{"compound": "sodalite-type Al6Cd4O12S", "system": "holes", "method": "r2SCAN+SOC", "remark": "The holes are so heavy that they may hop rather than move in bands, which the calculation assumes", "highest power factor over relaxation time (300 K) [×10¹⁰ W/(m K² s)]": 10, "highest power factor over relaxation time (600 K) [×10¹⁰ W/(m K² s)]": 12, "highest power factor over relaxation time (900 K) [×10¹⁰ W/(m K² s)]": 14}
{"compound": "monoclinic gallium(III) sulfide", "space_group": "Cm, monoclinic", "system": "holes", "method": "r2SCAN+SOC", "highest power factor over relaxation time (300 K) [×10¹⁰ W/(m K² s)]": 14, "highest power factor over relaxation time (600 K) [×10¹⁰ W/(m K² s)]": 27, "highest power factor over relaxation time (900 K) [×10¹⁰ W/(m K² s)]": 39}